First-principles data

Within DFT (r2SCAN), LiMgAg2Au3 [C2] is found to have a mean distance from the Li site to its 20 nearest neighbours of 3.406 Å.